{"compound": "GeO (germanium monoxide)", "space_group": "Imm2", "system": "at 1 GPa", "method": "r2SCAN+rVV10", "longest distance from O to its first shell of neighbours [Å]": 1.947}
{"compound": "AlGa2BP4", "space_group": "P3m1", "system": "biaxially strained by +3% in the (10-10) plane", "method": "WC", "energy relative to the unstrained cell [meV/atom]": 20.67, "mean in-plane stress, positive in tension [GPa]": 5.855}